Simulation summary

With r2SCAN, we obtain for Ag-site Fe at the energy barrier top for 1/6[11-2] shear on (111) in cubic Ag in Fm-3m, No. 225 a magnetic moment of Fe at the site nearest the fault plane of 3.16 μB and a magnetic moment of the iron atom at a site remote from the fault plane of 3.16 μB.

With r2SCAN, we obtain for Fe_Al at the (111) intrinsic stacking fault in cubic AlAs in F-43m, No. 216 (defect charge of 0) a magnetic moment of Fe at the site nearest the fault plane of 3.72 μB and a magnetic moment of the iron atom at a site remote from the fault plane of 3.71 μB.